[transition-state theory on optB88-vdW//r²SCAN+rVV10] W(110) (clean surface), reaction Hf(NO3)4 → HfN4O12* (with its ring open) at a full inhibitor layer of acetic acid (bound by AcOH → C2H3O2* + ½ H2; 7.4 per nm²), 1.48 nm² cell, gas at 10 Pa (remark: not checked against measurements; a higher saddle may lie on the way; an unconfirmed saddle; its electronic state is in doubt; other bonds change too; the inhibitors move aside, over an unknown barrier; with estimated vibrations): log10(k_rev/s⁻¹) at 250 °C = -4.5, log10 of the reactive uptake coefficient at 250 °C = -0.1
[transition-state theory on optB88-vdW//r²SCAN+rVV10] amorphous SiO2 with 4.1 OH per nm², reaction O-H* + GeH4 → O-GeH3* + H2, 1.45 nm² cell, gas at 10 Pa (remark: r2SCAN+rVV10 missed its lab check on sticking probabilities; one patch of a glass that a learned potential made; the slab has a lower form): log10(k_rev/s⁻¹) at 250 °C = -5.0, log10 of the reactive uptake coefficient at 250 °C = -15.0